{"compound": "initially bare GaAs(110), after adsorbing 8.9 F per nm²", "system": "reaction 1/2 F2(g) → F(surface), 1.35 nm² cell", "method": "RPBE//r2SCAN+rVV10", "remark": "r2SCAN+rVV10 missed its lab check on metals; a rebuilt layer, which a real surface needn't reach", "cumulative average reaction energy up to this coverage, starting from zero [eV]": -3.06, "mean energy change of the reaction on going from 5.9 nm⁻² to this coverage [eV]": -2.77}
{"compound": "C-type yttrium(III) oxide", "system": "Ti substituting for Y (Ti(Y)), Y site in a shell of 6 O, mean radius 2.28 Å, charge states +1 and 0 with net moments of 0 μB and 1 μB respectively", "method": "DD-r2SCAN", "remark": "such values missed their lab check", "Eem for electron capture at q = +1 (vertical, if radiative) [eV]": 1.33, "E_abs for electron photoemission to the conduction band from q = 0 (vertical) [eV]": 3.98}